DFT results

| formula | space group | functional | result |
|---|---|---|---|
| Mo6CaTe6 | P-6 | r2SCAN+rVV10 | dNN(Mo–Mo) 2.62 Å; distance between the nearest molybdenum and tellurium atoms 2.81 Å; distance between the nearest calcium and tellurium atoms 3.30 Å |
| Ni3S | C2/m | r2SCAN | distance between the nearest nickel and sulfur atoms 2.18 Å |
| Al24Pd9Mg4 | P-1 | r2SCAN | distance between the nearest palladium and aluminum atoms 2.50 Å; distance between the nearest magnesium and aluminum atoms 2.94 Å |
| K3GaF6 | R-3 | r2SCAN | distance between the nearest gallium and fluorine atoms 1.90 Å; distance between the nearest potassium and fluorine atoms 2.54 Å |
| HfGaInCl6 | P312 | r2SCAN+rVV10 | distance between the nearest hafnium and chlorine atoms 2.46 Å; distance between the nearest gallium and chlorine atoms 2.93 Å; distance between the nearest indium and chlorine atoms 3.13 Å |
| OsMnTl2O6 | Fm-3m | r2SCAN+U | distance between the nearest osmium and oxygen atoms 1.86 Å; distance between the nearest manganese and oxygen atoms 2.19 Å; distance between the nearest thallium and oxygen atoms 2.87 Å |
| Ba2Pt4AgSn3 | P-4m2 | r2SCAN | distance between the nearest platinum and tin atoms 2.67 Å; distance between the nearest platinum and silver atoms 2.75 Å; distance between the nearest barium and silver atoms 3.56 Å |
| Tl2UCl5F | Cm | r2SCAN+rVV10 | distance between the nearest uranium and fluorine atoms 2.07 Å; distance between the nearest uranium and chlorine atoms 2.58 Å; distance between the nearest thallium and fluorine atoms 2.95 Å; distance between the nearest thallium and chlorine atoms 3.18 Å |
| KLiHgTe2 | I-4m2 | r2SCAN+rVV10 | distance between the nearest mercury and tellurium atoms 2.86 Å; distance between the nearest lithium and tellurium atoms 2.86 Å; distance between the nearest potassium and tellurium atoms 3.75 Å |
| Ga2Au2MgSr | P-3m1 | r2SCAN | distance between the nearest gold and gallium atoms 2.57 Å; distance between the nearest magnesium and gold atoms 2.93 Å; distance between the nearest strontium and gallium atoms 3.42 Å |
| Ga4Ru2Y3 | C2/m | r2SCAN | distance between the nearest ruthenium and gallium atoms 2.44 Å; distance between the nearest yttrium and ruthenium atoms 3.01 Å; distance between the nearest yttrium and gallium atoms 3.03 Å |
| PaCBr | C2/m | r2SCAN+rVV10 | dNN(C–C) 1.43 Å; distance between the nearest protactinium and carbon atoms 2.28 Å; distance between the nearest protactinium and bromine atoms 2.97 Å |
| Cd2HgSrF8 | Pmmm | r2SCAN | distance between the nearest cadmium and fluorine atoms 2.34 Å; distance between the nearest mercury and fluorine atoms 2.39 Å; distance between the nearest strontium and fluorine atoms 2.45 Å |
| Ga2Mn3Tm3Si | P-62m | r2SCAN | distance between the nearest manganese and silicon atoms 2.60 Å; distance between the nearest manganese and gallium atoms 2.76 Å; distance between the nearest thulium and silicon atoms 2.91 Å |
| Pd3K4CsF12 | Im-3 | r2SCAN | distance between the nearest palladium and fluorine atoms 1.96 Å; distance between the nearest potassium and fluorine atoms 2.58 Å; distance between the nearest cesium and fluorine atoms 3.37 Å |
| GaRa2HP4O14 | P-1 | r2SCAN | distance between the nearest hydrogen and oxygen atoms 1.20 Å; distance between the nearest phosphorus and oxygen atoms 1.50 Å; distance between the nearest gallium and oxygen atoms 1.96 Å; distance between the nearest radium and oxygen atoms 2.76 Å |
| La6InSb | P4/mmm | r2SCAN | dNN(La–La) 3.54 Å; distance between the nearest lanthanum and antimony atoms 3.54 Å; distance between the nearest lanthanum and indium atoms 3.57 Å |
| Sc3Rh2 | P4/mmm | r2SCAN | distance between the nearest scandium and rhodium atoms 2.76 Å; dNN(Sc–Sc) 3.19 Å |
| C15 Be2Ta | - | r2SCAN | dNN(Be–Be) 2.30 Å; distance between the nearest tantalum and beryllium atoms 2.70 Å |
| Ni2Sr3 | Cmmm | r2SCAN | dNN(Ni–Ni) 2.30 Å; distance between the nearest strontium and nickel atoms 3.00 Å |
| Sr2NF | R3m | r2SCAN | distance between the nearest strontium and nitrogen atoms 2.55 Å; distance between the nearest strontium and fluorine atoms 2.74 Å |
| BaAu3Al4 | P4/mmm | r2SCAN | distance between the nearest gold and aluminum atoms 2.60 Å; distance between the nearest barium and gold atoms 3.46 Å |
| PtCoSc2 | Fm-3m | r2SCAN | distance between the nearest scandium and cobalt atoms 2.80 Å; distance between the nearest scandium and platinum atoms 2.80 Å |
| Gd4Si2O7S3 | I4_1/amd | r2SCAN | distance between the nearest silicon and oxygen atoms 1.62 Å; distance between the nearest gadolinium and oxygen atoms 2.32 Å; distance between the nearest gadolinium and sulfur atoms 2.79 Å |
| ZnNi2CoN | P4/mmm | r2SCAN | distance between the nearest cobalt and nitrogen atoms 1.84 Å; distance between the nearest nickel and nitrogen atoms 1.88 Å; distance between the nearest nickel and zinc atoms 2.63 Å |
| Pd2Ni5Co2 | C2/m | r2SCAN | dNN(Ni–Ni) 2.43 Å; distance between the nearest cobalt and nickel atoms 2.47 Å; distance between the nearest nickel and palladium atoms 2.51 Å |
| Hg2As3Cl | C2/c | r2SCAN+rVV10 | dNN(As–As) 2.43 Å; distance between the nearest mercury and arsenic atoms 2.52 Å; distance between the nearest mercury and chlorine atoms 3.08 Å |
| ordered YTe0.75S0.25 | R-3m | r2SCAN+rVV10 | distance between the nearest yttrium and sulfur atoms 2.77 Å; distance between the nearest yttrium and tellurium atoms 3.01 Å |
| Sc2ZrRu5Si2 | P4/mbm | r2SCAN | distance between the nearest ruthenium and silicon atoms 2.34 Å; distance between the nearest zirconium and ruthenium atoms 2.72 Å; distance between the nearest scandium and silicon atoms 2.79 Å |
| La2Cu4InSn3 | P-4m2 | r2SCAN | distance between the nearest copper and tin atoms 2.55 Å; distance between the nearest copper and indium atoms 2.67 Å; distance between the nearest lanthanum and tin atoms 3.38 Å |
| YRhPtSi2 | P4/nmm | r2SCAN | distance between the nearest rhodium and silicon atoms 2.41 Å; distance between the nearest platinum and silicon atoms 2.42 Å; distance between the nearest yttrium and platinum atoms 3.13 Å |
| RbCu4F8 | C2/m | r2SCAN+U | distance between the nearest copper and fluorine atoms 1.92 Å; distance between the nearest rubidium and fluorine atoms 2.86 Å |